Ti3Si2 (P4/mbm) by SOGGA -> calculated band gap 0.00 eV
Ti5RuFe4 (P4/mmm), (110) surface, 8.3 Å film by hybrid DFT (HSE06) (remark: doubtful: it includes the strain energy of another functional's geometry) -> surface energy 3.27 J/m²
B19 RhMo(001) slab (Pmma), 9.6 Å film by DFT (r2SCAN) -> surface energy 2.35 J/m²
Cs2IrF6 (cesium hexafluoroiridate(IV)) (Fm-3m) by DFT (r2SCAN) -> largest spin moment on one atom 0.571 μB
InGeTe2(11-20) slab (R-3m), 4.3 Å film by DFT (r2SCAN) (remark: doubtful) -> work function 4.41 eV
Ba3As2P (P-62m), neutral missing Ba atom (site 1 of 2), 36-atom cell by DFT (r2SCAN) -> net spin moment of the cell 1.998 μB, largest spin moment on one atom 0.171 μB
SnK2Br4(100) slab (C2/m), 18.6 Å film by DFT-PBEsol -> calculated band gap 2.34 eV
cubic perovskite OsBaO3, neutral missing Os atom, 35-atom cell, from the pure elements by MACE-MPA-0 (machine-learned potential) -> defect formation energy -2.44 eV